Simulation summary

At the DFT-HSE06 level, V3Cu4 [P6/mmm] shows a N(E) within ~0.2 eV of EF of 0.413 states/eV per atom. According to BEEF-vdW, the Sr-Ca-Zn-Sn compound SrCaZn2Sn2 [P3m1] has a N(E) within ~0.2 eV of EF of 0.159 states/eV per atom. At the DFT-r2SCAN level, the Pd-Ni-Sn compound PdNiSn4 [P4/mmm] (external pressure of 4 GPa) shows a N(E) within ~0.2 eV of EF of 0.379 states/eV per atom. At the HSE03 level, the Ba-Cu-Zn-Al compound BaCuZnAl [R3m] shows a N(E) within ~0.2 eV of EF of 0.441 states/eV per atom and a mean Fermi speed of 5.008 10⁵ m/s. According to DFT-HSE06, BaTiAs2 [P63/mmc] (on the lattice of BaHfAs2) has a N(E) within ~0.2 eV of EF of 0.165 states/eV per atom. At the BEEF-vdW level, CdWN2 [P63mc] shows a N(E) within ~0.2 eV of EF of 0.193 states/eV per atom. According to DFT-r2SCAN, IrSb (iridium antimonide) [P63/mmc] (+1.2% [1-100] uniaxial strain) has a N(E) within ~0.2 eV of EF of 0.454 states/eV per atom, a mean Fermi speed of 7.784 10⁵ m/s, a strain energy Es of 1.214 meV atom⁻¹ and a tension-positive uniaxial stress of 1.638 GPa. At the DFT (LDA) level, the Hf-Ga-Pb compound Hf2GaPb3 [P-4m2] (external pressure of 3 GPa) shows a N(E) within ~0.2 eV of EF of 0.641 states/eV per atom. At the TM level, the Nb-Pd compound NbPd2 [Immm] (external pressure of 6 GPa) shows a N(E) within ~0.2 eV of EF of 0.597 states/eV per atom and a mean Fermi speed of 5.682 10⁵ m/s. At the DFT-HSE06 level, CN2Ta2Zr [I4mm] shows a N(E) within ~0.2 eV of EF of 0.250 states/eV per atom. According to AM05, orthorhombic copper germanium selenide (biaxial ε∥ = -0.5%, (001) plane) has a N(E) within ~0.2 eV of EF of 0.144 states/eV per atom. According to DFT-r2SCAN, the Sr-Mg-Al compound SrMgAl4 [P6/mmm] (-1% [11-20] uniaxial strain) has a N(E) within ~0.2 eV of EF of 0.470 states/eV per atom. At the HSE03+SOC level, the Hf-Cu compound HfCu [Pmma] shows a N(E) within ~0.2 eV of EF of 1.135 states/eV per atom and a mean Fermi speed of 2.272 10⁵ m/s. According to DFT (LDA), the Ti-Bi compound Ti2Bi [I4/mmm] has a N(E) within ~0.2 eV of EF of 1.125 states/eV per atom. At the DFT-PBEsol level, Pt2PdSi (platinum palladium silicide) [Fmmm] (keeping the Pt2PdAl lattice) shows a N(E) within ~0.2 eV of EF of 0.250 states/eV per atom. According to LDA (VWN), the Al-Rh-Pd-Zn compound AlRhPdZn [F-43m] has a N(E) within ~0.2 eV of EF of 0.443 states/eV per atom and a mean Fermi speed of 5.318 10⁵ m/s. According to DFT-r2SCAN, the Ag-Al compound AgAl7 [Pmmm] has a N(E) within ~0.2 eV of EF of 0.381 states/eV per atom. According to DFT-PBEsol, titanium monosilicide (TiSi) [P4/mmm] (keeping the TiAl lattice) has a N(E) within ~0.2 eV of EF of 0.554 states/eV per atom, an orientationally averaged unscreened plasma frequency of 5.254 eV, a free-carrier plasma energy in the ab plane of 5.250 eV, an unscreened plasma frequency along c of 5.262 eV, a bulk resistivity × MFP, directional mean of 10.44 10⁻¹⁶ Ω m² and an in-plane ρλ product of 10.53 10⁻¹⁶ Ω m². According to DFT-PBEsol, SrCuSi3 (strontium copper silicide) [I4mm] has a N(E) within ~0.2 eV of EF of 0.205 states/eV per atom, an orientationally averaged unscreened plasma frequency of 5.302 eV, a free-carrier plasma energy in the ab plane of 6.242 eV, an unscreened plasma frequency along c of 2.531 eV, a bulk resistivity × MFP, directional mean of 18.23 10⁻¹⁶ Ω m² and an in-plane ρλ product of 13.71 10⁻¹⁶ Ω m². At the DFT-HSE06 level, Co2AgAl [P3m1] (-1% uniaxial strain along [1-100]) shows a N(E) within ~0.2 eV of EF of 0.189 states/eV per atom, a spin polarization P close to the Fermi level of -8.82 %, a largest single-site spin moment (m_max) of 2.336 μ_B, a strain energy Es of 0.557 meV atom⁻¹ and a tension-positive uniaxial stress of -1.308 GPa. At the DFT-r2SCAN level, the Sc-Ag-Zn compound Sc2AgZn [Cmcm] shows a N(E) within ~0.2 eV of EF of 0.679 states/eV per atom. According to AM05, Zr2TiAuN (zirconium titanium gold nitride) [P4/mmm] has a N(E) within ~0.2 eV of EF of 0.754 states/eV per atom, a spin polarization P close to the Fermi level of 6.93 % and a largest single-site spin moment (m_max) of 0.359 μ_B. According to TM, the Zr-Nb-Mo-Pd compound ZrNbMoPd [F-43m] has a N(E) within ~0.2 eV of EF of 0.823 states/eV per atom and a mean Fermi speed of 3.603 10⁵ m/s. At the SCAN level, Cu3S2 (copper sulfide) [R32] (keeping the Pd3S2 lattice) (remark: doubtful: the average over energy may be far from the value at the Fermi level itself, and can even change the other way) shows a N(E) within ~0.2 eV of EF of 1.016 states/eV per atom.